Computed values

Crystal	Symmetry	System	Functional	Result
tetragonal CaY4Zn5	P4/mmm	face: (0 0 1)	DFT (r2SCAN)	γ_(001) for the most stable termination 0.51 J/m2; WF of the (001) termination with the lowest surface energy 3.10 eV
tetragonal GeNbZr	I4/mmm	face: (0 0 1)	DFT (r2SCAN)	γ_(001) for the most stable termination 1.61 J/m2; WF of the (001) termination with the lowest surface energy 4.54 eV
zincblende beryllium telluride	-	face: (0 0 1)	DFT (r2SCAN)	γ_(001) for the most stable termination 0.566 J/m2
chalcopyrite copper gallium sulfide	I-42d	-	r2SCAN+rVV10	γ_(001) for the most stable termination 1.011 J/m2
scheelite-type lanthanum arsenate	-	-	r2SCAN+rVV10	γ_(001) for the most stable termination 0.967 J/m2
trigonal NZr6	P-31m	face: (0 0 1)	r2SCAN+rVV10	γ_(001) for the most stable termination 2.00 J/m2; WF of the (001) termination with the lowest surface energy 4.32 eV
monoclinic BaPb2Pt2	P21/m	face: (0 0 1)	DFT (r2SCAN)	γ_(001) for the most stable termination 0.52 J/m2